Calculated properties

| Formula | Space group | System | Theory | Remark | Result |
|---|---|---|---|---|---|
| HfRuRh2B | P4/mmm | - | r2SCAN meta-GGA | - | ρ_0 × λ (∥ c) 9.421 10⁻¹⁶ Ω m² |
| AlGa2Ge | P4/mmm | - | DFT (PBEsol) | - | ρ_0 × λ (∥ c) 5.790 10⁻¹⁶ Ω m² |
| CaYB4 | P6/mmm | - | r2SCAN meta-GGA | - | ρ_0 × λ (∥ c) 112.7 10⁻¹⁶ Ω m² |
| C15 ZrCo2 | - | +1.6% strain applied along the [001] axis | DFT (PBEsol) | - | ρ_0 × λ (∥ c) 8.122 10⁻¹⁶ Ω m²; total energy per atom referenced to zero strain 2.292 meV/atom; σ (uniaxial, tension positive) 3.421 GPa |
| TiRhPt | P63/mmc | - | r2SCAN meta-GGA | - | ρ_0 × λ (∥ c) 8.620 10⁻¹⁶ Ω m² |
| MgTiZn | P4/nmm | in the unit cell of MgHfZn | r2SCAN meta-GGA | - | ρ_0 × λ (∥ c) 31.80 10⁻¹⁶ Ω m² |
| Ga2AlP2As | P-3m1 | in the unit cell of In2AlP2As | DFT (PBEsol) | - | ρ_0 × λ (∥ c) 11.41 10⁻¹⁶ Ω m² |
| B3N2As | P3m1 | at 6 GPa | r2SCAN meta-GGA | - | ρ_0 × λ (∥ c) 45.95 10⁻¹⁶ Ω m² |
| BaAl2PtSi | I4mm | in the unit cell of BaMg2PtSi | DFT (PBEsol) | - | ρ_0 × λ (∥ c) 22.93 10⁻¹⁶ Ω m² |
| Sc3AuIn2 | P4/mmm | - | DFT (PBEsol) | - | ρ_0 × λ (∥ c) 12.54 10⁻¹⁶ Ω m² |
| LaCu2Zn3 | P6/mmm | - | r2SCAN meta-GGA | - | ρ_0 × λ (∥ c) 11.12 10⁻¹⁶ Ω m² |
| CaMgZn2Al2 | P-3m1 | in the unit cell of BaMgZn2Al2 | DFT (PBEsol) | - | ρ_0 × λ (∥ c) 14.72 10⁻¹⁶ Ω m² |
| CaRu2Ge2 | I4/mmm | - | r2SCAN meta-GGA | - | ρ_0 × λ (∥ c) 41.46 10⁻¹⁶ Ω m² |
| SrPdRuGe2 | I-4m2 | on the lattice of SrNiRuGe2 | r2SCAN meta-GGA | - | ρ_0 × λ (∥ c) 16.77 10⁻¹⁶ Ω m² |
| SrRhSi3 | I4mm | - | r2SCAN meta-GGA | - | ρ_0 × λ (∥ c) 15.83 10⁻¹⁶ Ω m² |
| CaCuGeSi2 | I4mm | in the unit cell of CaPtGeSi2 | r2SCAN meta-GGA | - | ρ_0 × λ (∥ c) 66.66 10⁻¹⁶ Ω m² |
| Ta2NbMo3 | P4/mmm | - | r2SCAN meta-GGA | - | ρ_0 × λ (∥ c) 7.926 10⁻¹⁶ Ω m² |
| MoRu2 | P63/mmc | - | DFT (PBEsol) | - | ρ_0 × λ (∥ c) 6.881 10⁻¹⁶ Ω m² |
| YRuRhAs2 | I-4m2 | - | r2SCAN meta-GGA | - | ρ_0 × λ (∥ c) 11.82 10⁻¹⁶ Ω m² |
| BaZn2AgGe | I4mm | in the unit cell of BaMg2AgGe | r2SCAN meta-GGA | - | ρ_0 × λ (∥ c) 21.62 10⁻¹⁶ Ω m² |
| CaRu2Sb2 | I4/mmm | in the unit cell of LaRu2Sb2 | DFT (PBEsol) | - | ρ_0 × λ (∥ c) 15.70 10⁻¹⁶ Ω m² |
| TiPdSi | P-6m2 | on the lattice of ScPdSi | r2SCAN meta-GGA | - | ρ_0 × λ (∥ c) 16.79 10⁻¹⁶ Ω m² |
| Sr5Ga | P4/mmm | in the unit cell of Ca5Ga | r2SCAN meta-GGA | - | ρ_0 × λ (∥ c) 95.83 10⁻¹⁶ Ω m² |
| BaZnSnSi2 | I-4m2 | - | r2SCAN meta-GGA | - | ρ_0 × λ (∥ c) 111.9 10⁻¹⁶ Ω m² |
| aluminum diboride | P6/mmm | - | DFT-LDA | - | ρ_0 × λ (∥ c) 6.793 10⁻¹⁶ Ω m² |
| Au2AgSn2 | P3m1 | - | DFT (PBEsol) | - | ρ_0 × λ (∥ c) 16.43 10⁻¹⁶ Ω m² |
| Au4Zn | I4/mmm | - | r2SCAN meta-GGA | - | ρ_0 × λ (∥ c) 10.14 10⁻¹⁶ Ω m² |
| AgAsSe | P-3m1 | in the unit cell of CuAsSe | DFT (PBEsol) | - | ρ_0 × λ (∥ c) 43.22 10⁻¹⁶ Ω m² |
| SrCuGa | P4/nmm | in the unit cell of SrRhGa | DFT (PBEsol) | - | ρ_0 × λ (∥ c) 43.08 10⁻¹⁶ Ω m² |
| WCu5 | R32 | in the unit cell of WPt5 | r2SCAN meta-GGA | doubtful: the cells may be in different spin or electronic states, so their differences needn't come from the stated change | ρ_0 × λ (∥ c) 22.14 10⁻¹⁶ Ω m² |
| Y3PTe2 | P-3m1 | - | r2SCAN meta-GGA | - | ρ_0 × λ (∥ c) 22.04 10⁻¹⁶ Ω m² |
| tin telluride | P42/mmc | - | r2SCAN meta-GGA | - | ρ_0 × λ (∥ c) 10.24 10⁻¹⁶ Ω m² |